Crystal & Symmetry & System & Method & Remark & Result \\
\hline
ScZr3S & Pm-3m, No. 221 & - & LDA (VWN) & - & density of states within about 0.4 eV of the Fermi energy 0.977 states/eV per atom \\
HMnCl3 & P-1, No. 2 & V_Cl^0 (site 1 of 3), 30-atom cell & PBEsol+DMFT & not the ground state & largest long-lived d-shell local moment in the paramagnetic state 4.869 μ_B; max. instantaneous d moment 4.882 μ_B \\
Y4InS2 & P21/m, No. 11 & Sn_In, 1 in 4 & DFT-PBEsol & - & density of states within about 0.4 eV of the Fermi energy 0.630 states/eV per atom \\
LaCrP2O8 & P-3, No. 147 & H_i^0, 36-atom cell & DFT-PBEsol & doubtful & computed width of the largest electronic gap close to EF 1.632 eV \\
MoPt3Ni3 & P63/m, No. 176 & (0001) surface plane, 8.6 Å film & hybrid DFT (HSE06) & - & computed bandgap 0.00 eV \\
stannite Cu2HgSnSe4 & - & Zn_Cu, 1 in 8 & DFT (r2SCAN) & - & substitutional energy -0.34 eV \\
Ni8Cu & I4/mmm & (110) surface, 20.8 Å film & DFT (r2SCAN) & - & density of states within about 0.2 eV of the Fermi energy 1.263 states/eV per atom; spin polarisation near the Fermi level -76.77 %; largest single-site spin moment (m_max) 0.846 μ_B \\
HfNbS2Te2 & Cm, No. 8 & - & DFT (LDA) & doubtful: the average over energy may be far from the value at the Fermi level itself, and can even change the other way & density of states within about 0.4 eV of the Fermi energy 0.484 states/eV per atom \\
gallium tantalate & C2/m, No. 12 & - & GLLB-SC & - & computed direct gap Eg,dir 6.582 eV \\
ordered Sn0.1875Si0.8125 & Cm, No. 8 & V_Si^0 (site 12 of 13), 48-atom cell & hybrid DFT (HSE06) & - & computed energy gap between occupied and unoccupied states 0.000 eV \\
SrNiSi2 & R3m, No. 160 & (11-20) surface plane, 9.7 Å film & DFT-PBEsol & - & surface energy per unit area 0.99 J/m2 \\
InBP2 & R3m & - & BLYP & - & density of states within about 0.4 eV of the Fermi energy 0.074 states/eV per atom \\
YPdAs & Pnma, No. 62 & (100) surface plane, 10.4 Å film & HISS+SOC & - & computed bandgap 0.15 eV \\
Pd4Au3Sn & I4/mmm, No. 139 & (100) surface plane, 10.4 Å film & rev-vdW-DF2 & doubtful: it includes the strain energy of another functional's geometry & surface energy per unit area 1.35 J/m2 \\
Nb12InSb3 & Pmmm, No. 47 & V_Nb^0 (site 3 of 5), 32-atom cell & DFT-PBEsol & doubtful: the average over energy may be far from the value at the Fermi level itself, and can even change the other way & density of states within about 0.4 eV of the Fermi energy 0.887 states/eV per atom \\
Sr2Pt3AuSi4 & P-4m2, No. 115 & - & DFT (r2SCAN) & - & cell length a 4.333 Å; cell length c 9.948 Å \\
Si4C3Ge & Pmn21, No. 31 & (100) surface plane, 8.0 Å film & hybrid DFT (HSE06) & - & electron affinity 4.35 eV \\
Al4N3P & Cmc21 & O substituting for N (site 1 of 2), 1 in 18 & DFT (r2SCAN) & - & substitutional energy -1.38 eV \\
Mn3Cu4Ge2 & P-62m, No. 189 & (10-10) surface plane, 17.9 Å film & hybrid DFT (HSE06) & doubtful: it includes the strain energy of another functional's geometry & surface energy per unit area 0.98 J/m2 \\
L12 Pt3In & Pm-3m, No. 221 & Bi_Pt, 16.7% Bi & LAK & - & density of states within about 0.4 eV of the Fermi energy 0.417 states/eV per atom \\
Sr2IrN2 & I4/mmm, No. 139 & (001) surface plane, 12.4 Å film & hybrid DFT (HSE06) & - & computed bandgap 0.00 eV \\
La6Sn3O2 & I4/mmm, No. 139 & (101) surface plane, 9.5 Å film & DFT (r2SCAN) & - & computed bandgap 0.00 eV \\
BaLaNO & R3m, No. 160 & (11-20) surface plane, 7.5 Å film & PBEsol+D3 & doubtful: it includes the strain energy of another functional's geometry & surface energy per unit area 0.97 J/m2 \\
V8Sn & - & (101)-cut slab, about 12 Å thick ({310} on the underlying cubic axes), with Ge for the outermost Sn & hybrid DFT (HSE06) & - & vacuum work function 3.55 eV \\